Computed values

With LAK on r2SCAN geometries, we obtain for an O atom (bonded to 3 Ga; 3.12 Å from the defect) at interstitial H (charge -1; as H on metal; nearest metals Ga at 1.5 Å, Ga at 2.5 Å, Ga at 2.8 Å, Ga at 3.0 Å and Ga at 3.2 Å) in amorphous Ga2O3 (remark: such values missed their lab check; a learned potential made the glass; usually not the lowest form at this charge; includes a lasting rearrangement of the glass) a ¹⁷O quadrupolar coupling constant C_Q of 4.57 MHz.
With LAK on r2SCAN geometries, we obtain for an O atom (bonded to 3 In and 1 Ga; 2.86 Å from the defect) at an O vacancy holding one H (charge -1; as H on metal; the missing O was bonded to 2 In and 1 Ga; nearest metals Ga at 1.7 Å, In at 1.8 Å, In at 2.2 Å, Ga at 3.1 Å and Ga at 3.4 Å) in non-crystalline In–Ga–Zn oxide with [In]:[Ga]:[Zn] = 3:2:1 (remark: such values missed their lab check; a learned potential made the glass; it may ionize in a larger cell; metals trap two of the electrons, and in HSE06 such forms are almost never as stable as charge +1) a ¹⁷O quadrupolar coupling constant C_Q of -1.00 MHz.
With HSE06 on r2SCAN geometries, we obtain for an O atom (bonded to 3 Ga at 1.84 to 1.88 Å) in non-crystalline In–Ga–Zn oxide with [In]:[Ga]:[Zn] = 1:4:1 (quenched sample no. 5, free of defects) (remark: such values missed their lab check; a learned potential made the glass) a ¹⁷O quadrupolar coupling constant C_Q of 5.62 MHz.
With HSE06 on r2SCAN geometries, we obtain for an O atom (bonded to 2 Ga and 1 Zn; 3.91 Å from the defect) at interstitial H (charge -1; as H on metal; nearest metals Zn at 1.6 Å, Zn at 1.7 Å, Zn at 2.8 Å, Zn at 2.8 Å and Ga at 3.0 Å) in non-crystalline In–Ga–Zn oxide with [In]:[Ga]:[Zn] = 2:1:3 (remark: such values missed their lab check; a learned potential made the glass; usually not the lowest form at this charge; the sign means little, as η is near 1) a ¹⁷O quadrupolar coupling constant C_Q of -4.75 MHz.